formula & space group & functional & remark & formation energy [eV atom⁻¹] \\
\hline
Co2Pt2VGe & P-6m2, hexagonal & PBEsol & doubtful & -0.2 \\